Calculated properties

[HSE06 on r²SCAN geometries] rutile-phase GeO2 (space group P42/mnm) with 6.25% of the Ge atoms replaced by Nb (2.2×10²¹ cm⁻³), periodically repeated neutral dopants, lattice constants fixed at the undoped r2SCAN values, no SOC (remark: not checked against measurements): calculated Eg (undoped host) = 3.719 eV
[HSE06 on r²SCAN geometries] S-doped SiGe (F-43m, 3.7×10²⁰ cm⁻³, 1.56% of Si sites substituted), chemically ordered alloy, ordered neutral dopants, lattice constants fixed at pristine r2SCAN values, dopant site symmetry -43m, SOC neglected (remark: not checked against measurements): calculated Eg (undoped host) = 1.092 eV
[LAK on r²SCAN geometries] N-doped InAs (F-43m, 2.8×10²⁰ cm⁻³, 1.56% of As sites substituted), ordered neutral dopants, r2SCAN+rVV10 lattice parameters of the pristine host, spin-orbit coupling neglected (remark: not checked against measurements): calculated Eg (undoped host) = 0.594 eV, calculated gap between occupied and unoccupied bands of the doped supercell at the sampled k-points = 0.382 eV
[r²SCAN] H_O-doped α-Ga2O3 (R-3c) at 4.17% O-site occupancy (2.6×10^21 cm^-3), periodically repeated neutral dopants, lattice constants fixed at the undoped r2SCAN values, no SOC (remark: not checked against measurements): calculated Eg (undoped host) = 3.513 eV
[r²SCAN] Pb-doped SiGe (F-43m, 3.7×10²⁰ cm⁻³, 1.56% of Ge sites substituted), ordered-alloy model without spin-orbit coupling, periodic arrangement of neutral dopant atoms, undoped bulk r2SCAN cell dimensions (remark: not checked against measurements): calculated Eg (undoped host) = 0.774 eV, calculated gap between occupied and unoccupied bands of the doped supercell at the sampled k-points = 0.746 eV
[LAK on r²SCAN geometries] In2O3 (Ia-3) doped on O sites at an atomic ratio Se/(Se + O) = 4.17% (1.9×10²¹ cm⁻³), periodically repeated neutral dopants, lattice constants fixed at the undoped r2SCAN values, no SOC (remark: not checked against measurements): calculated Eg (undoped host) = 1.915 eV
[HSE06 on r²SCAN geometries] 3C-SiC (F-43m) with Tl on 3.12% of the C sites (1.5×10²¹ cm⁻³), periodic array of neutral dopants, at the undoped r2SCAN lattice, no spin-orbit coupling (remark: not checked against measurements): calculated Eg (undoped host) = 2.223 eV
[LAK on r²SCAN geometries] Sn-doped InSb (F-43m, 9.0×10²⁰ cm⁻³, 6.25% of In sites substituted), ordered neutral dopants, r2SCAN+rVV10 lattice parameters of the pristine host, spin-orbit coupling neglected (remark: not checked against measurements): calculated Eg (undoped host) = 0.347 eV
[r²SCAN] P-4m2 Si3Ge with 3.8×10²⁰ Sb atoms/cm³ occupying 1.04% of the Si positions, ordered (non-random) alloy, ordered array of neutral dopants, site adjacent to 2 Si and 2 Ge atoms, undoped-host r2SCAN cell, site point group C2v, SOC off (remark: not checked against measurements): calculated Eg (undoped host) = 0.553 eV
[HSE06 on r²SCAN geometries] Cd-substituted 4H-SiC (P63mc, 2.78% of Si atoms replaced, dopant density 1.3×10²¹ cm⁻³), neutral dopants periodically arranged on hexagonal sites (4 C neighbors, symmetry 3m), undoped lattice constants from r2SCAN, SOC omitted (remark: not checked against measurements): calculated Eg (undoped host) = 3.137 eV
[LAK on r²SCAN geometries] R3m-phase InGaZnO4 doped on the In site at P/(P + In) = 11.1 at.% (1.4×10²¹ P atoms/cm³), gallium and zinc occupying different crystal layers, neutral dopant superlattice, r2SCAN cell parameters of the undoped host, site symmetry m (Cs), SOC excluded (remark: not checked against measurements): calculated Eg (undoped host) = 1.981 eV
[HSE06 on r²SCAN geometries] 3C polytype of SiC (F-43m) with vanadium substituting for 3.12% of the silicon at a dopant density of 1.5×10²¹ cm⁻³, periodically repeated neutral impurity with -42m point symmetry, at the pure host's r2SCAN lattice constants, SOC not included (remark: not checked against measurements): calculated Eg (undoped host) = 2.223 eV
[TASK on r²SCAN geometries] cubic SrTiO3 (Pm-3m) containing 1.0×10²¹ cm⁻³ substitutional Cl on O sites (2.08% site fraction), periodically repeated neutral dopants, lattice constants fixed at the undoped r2SCAN values, no SOC (remark: not checked against measurements): calculated Eg (undoped host) = 2.707 eV
[r²SCAN] Ge-doped MgZnO2 (Pmc2₁) with 3.12% of the Zn sites replaced by Ge (6.6×10²⁰ cm⁻³), ordered alloy, periodic neutral dopants, undoped r2SCAN lattice, site symmetry m, no SOC (remark: not checked against measurements): calculated Eg (undoped host) = 2.659 eV
[HSE06 on r²SCAN+rVV10 geometries] chlorine-doped 2H-MoS2 (P63/mmc) at a doping level of 7.7×10²⁰ atoms/cm³ (2.08% S-site substitution), bulk vdW solid, neutral dopant array, undoped-host lattice parameters from r2SCAN+rVV10, site point group m, SOC off (remark: not checked against measurements): calculated Eg (undoped host) = 1.489 eV
[HSE06 on r²SCAN geometries] rutile-phase GeO2 (space group P42/mnm) with 4.17% of the Ge atoms replaced by Nb (1.5×10²¹ cm⁻³), periodically repeated neutral dopants, lattice constants fixed at the undoped r2SCAN values, no SOC (remark: not checked against measurements): calculated Eg (undoped host) = 3.720 eV